According to r2SCAN, trigonal ordered In0.0625Ga0.9375As (space group P3m1) has an enthalpy of formation of -0.43 eV per atom.
According to r2SCAN, the (111) surface plane of orthorhombic K3NbO3(O2) (space group Pnma) (remark: perhaps lowered by a distortion) has a surface energy per unit area of 0.28 J/m^2.
At the r2SCAN+rVV10 level, tetragonal Sr8O7 (space group P4/mmm) shows a density of 4.83 g/cm³, an energy relative to the most stable decomposition products of 62 meV per atom, a cohesive energy of 5.14 eV per atom and a Fermi-level density of states of 0.06 per eV per atom.
According to r2SCAN, tetragonal Ni6SnSb (space group P4/mmm) has a total magnetic moment per atom of 0.00 Bohr magnetons per atom.
According to r2SCAN, trigonal InGeAsO6 (space group P321) has a r2SCAN high-frequency relative permittivity of 4.05.
At the r2SCAN+rVV10 level, triclinic Y8SiTe7Br2 (space group P-1) shows a V/N of 30.3 Å3/atom.
At the HSE06 level, CuZn2GaTe4 (space group P2221) shows a calculated minimum direct energy gap of 1.43 eV.
At the r2SCAN+rVV10 level, rhombohedral AgPd2Te6 (space group R-3) shows an exfoliation energy normalised by in-plane area of 48.3 meV Å⁻² and an exfoliation energy excluding the vdW contribution of 31.5 meV Å⁻².
According to r2SCAN+rVV10, monoclinic ordered Sn0.75Ge0.25S2 (space group P2/m) has a calculated band gap of 1.47 eV.
At the HSEsol level, orthorhombic CaTa2O4 (space group Pbcm) shows a calculated minimum direct energy gap of 2.64 eV, a calculated energy gap including spin-orbit interaction of 2.15 eV, a density of 9.05 g/cm³ and an energy relative to the most stable decomposition products of 19 meV per atom.
According to r2SCAN, the neutral O vacancy in monoclinic TiAs2O7 (space group P21/c) (O-rich growth conditions) has a formation energy E_f of 1.94 eV.
According to r2SCAN+rVV10, the (211) surface of In8As7NS32 (space group P-4) (remark: perhaps lowered by a distortion) has a surface energy per unit area of 0.43 J/m^2.